| Crystal | Symmetry | Theory | Reflectance (λ = 450 nm) [%] | Reflectance (λ = 550 nm) [%] | Reflectance (λ = 633 nm) [%] | Reflectance (λ = 650 nm) [%] |
|---|---|---|---|---|---|---|
| NiRhCu6 | No. 38 | r²SCAN | 62 | 65 | 68 | 69 |
| Ca2RuGe2 | No. 12 | r²SCAN | 44 | 42 | 44 | 44 |
| BaAg2In | No. 166 | r²SCAN | 36 | 61 | 61 | 62 |
| Rh6Ga5Sn | No. 65 | r²SCAN | 47 | 47 | 48 | 49 |
| Cu3Ag | No. 12 | r²SCAN | 56 | 67 | 76 | 79 |
| Pd3Au4Bi | I4/mmm | r²SCAN | 56 | 62 | 64 | 65 |
| ZrPtGa | No. 190 | r²SCAN | 49 | 57 | 54 | 54 |
| quadruple perovskite TmCu3Mn4O12 | - | r2SCAN+U | 28 | 23 | 25 | 25 |